First-principles data

At the r²SCAN with independent particles and HSE06's gap, at long wavelengths level, orthorhombic MoKSbO6 [No. 46] shows a long-wave birefringence by independent particles of 0.032 and a long-wave refractive index by independent particles of 1.95.
According to r²SCAN+rVV10, trigonal Zn3AsCl3 [No. 164] has a magnetic moment of 0.00 μB/atom.
At the r2SCAN level, Ca2InTa3O10 [P4/mmm] shows a volume of 14.3 Å³/atom.
According to r2SCAN, γ-SnCu3 [No. 225] has a least plasma energy over polarisations of 7.85 eV, a share of sunlight that a flat surface absorbs of 31 %, a plasmonic quality −ε1/ε2 at 633 nm of 0.00, a reflectance at 633 nm of 58 % and a share of daylight that a film 10 nm thick passes of 17 %.
At the linear response in PBEsol level, tetragonal CuZrSiAs [No. 129] shows an electron-phonon coupling λ of 0.17.
At the r²SCAN+rVV10 level, NaAuSe [I4/mmm] shows a theoretical band gap of 1.48 eV.
According to r²SCAN+D4, triclinic NbTaO3Cl4 [No. 1] has a theoretical band gap of 2.90 eV.
According to HSE06, tetragonal HgCs2P4O12 [No. 82] has a theoretical band gap of 4.80 eV.
At the r2SCAN level, NaLi2TaO4 [C2/m] shows a magnetic moment of 0.00 μB/atom.
According to PBEsol, trigonal HgSrNa2Sb2 [No. 156] has a density of 5.84 g/cm³ and a states at Fermi level of 0.03 per eV per atom.
According to r2SCAN, tetragonal AuCuPd2Y4 [No. 139] has a formation energy of -0.72 eV/atom.
According to r²SCAN, averaged at 300 K, Tl3ScCl6 [Fm-3m] has a mean hole mass of 0.742 mₑ.
At the DD-r²SCANH with spin-orbit coupling level, orthorhombic Ag2CdO4C [No. 31] shows an excess of the least direct gap over the band gap by DD-r2SCANH of 0.08 eV.
According to r²SCAN+rVV10, rhombohedral Ag5BrF4 [No. 166] has a magnetic moment of 0.00 μB/atom.
According to r²SCAN+rVV10, Cs3Tl3As2 [R-3m] has a largest atomic moment of 0.66 μB, a magnetisation of 0.08 T, a size of the spin polarisation at Fermi level of 64 % and a lead of parallel spins over the best other order of 4 meV per magnetic atom.
At the r²SCAN+rVV10 level, hexagonal BaHSBr [No. 186] shows a lowest optical vibration at Γ of 41 cm⁻¹, a highest vibration at Γ, with the longitudinal shift of 2698 cm⁻¹ and a mean frequency of the polar vibrations of 101 cm⁻¹.